According to DFT-r2SCAN, CN₂Zn in R3̄m has a density of 4.13 g/cm³, an energy above competing phases of 52 meV/atom and a cohesive energy of 4.75 eV/atom.
According to DFT-r2SCAN, Fe₂Ga₂MgN₅ in C2 has a density of 5.02 g/cm³, an energy above competing phases of 114 meV/atom and a cohesive energy of 4.42 eV/atom.
According to optB86b-vdW, Cl₂HTm in P6₃/mmc has a density of 5.35 g/cm³ and an energy above competing phases of -44 meV/atom.
According to DFT-r2SCAN, ReAlSi in P4/mmm has a density of 9.91 g/cm³, a cohesive energy of 5.71 eV/atom and a states at Fermi level of 0.09 per eV per atom.
At the r2SCAN+rVV10 level, AgBr₆KPd in P2₁ shows a density of 4.86 g/cm³, an energy above competing phases of 31 meV/atom and a cohesive energy of 2.65 eV/atom.
At the DFT-PBE level, Ba₂HfO₆Zr in Fm3̄m shows a density of 7.09 g/cm³, an energy above competing phases of 0 meV/atom and a cohesive energy of 6.82 eV/atom.
According to DFT-r2SCAN, NaTe in P6₃/mmc has a density of 3.87 g/cm³, an energy above competing phases of 32 meV/atom, a cohesive energy of 2.51 eV/atom and a states at Fermi level of 0.46 per eV per atom.
According to DFT-r2SCAN, ThOs4B4 in P42/n has a density of 14.92 g/cm³, an energy above competing phases of -47 meV/atom, a cohesive energy of 7.50 eV/atom and a states at Fermi level of 0.05 per eV per atom.